Computed values

At the HSE level, Ba2Lu2O5 in Pmma shows a computed smallest direct gap of 3.60 eV, a density of 7.51 g/cm3 and an energy above the lowest-energy combination of other phases of 70 meV atom⁻¹.
At the r²SCAN level, CrS in F-43m shows a density of 3.43 g/cm3, an energy above the lowest-energy combination of other phases of 197 meV atom⁻¹, a cohesive energy E<sub>c</sub> of 3.92 eV/atom and a DOS at the Fermi level of 0.60 per eV per atom. Experiment gives CrS (phase not stated) a density of 3.97 g/cm³ (powder) and a cohesive energy of 824 kJ/mol (heats of formation).
According to r²SCAN, rhombohedral Sr<sub>5</sub>Fe<sub>6</sub>O<sub>18</sub> in R3m has a ΔH<sub>f</sub> of -2.05 eV/atom.
At the r2SCAN+D4 level, monoclinic niobium triiodide (NbI<sub>3</sub>) in C2/m (remark: the magnetic order is undecided) shows a net spin moment of 0.25 Bohr magnetons per atom.
According to r²SCAN, tetragonal tricalcium silicate (Ca<sub>3</sub>SiO<sub>5</sub>) in P4/mmm (NSP calculation) has a ΔH<sub>f</sub> of -3.17 eV/atom. Measurements on Ca3SiO5 (phase not stated) find a formation enthalpy of -2931 kJ/mol (298 K).
At the GGA-PBE level, Ag5Te2S in Fmmm shows a net spin moment of 0.00 Bohr magnetons per atom.
At the HSE level, Cs2Zn3S4 in Ccce shows a V/N of 26.3 A^3/atom.
According to mBJ, orthorhombic gallium tantalate (GaTaO<sub>4</sub>) in Cmmm has a computed mBJ band gap indirectness (E<sub>dir</sub> − E<sub>g</sub>) of 0.00 eV.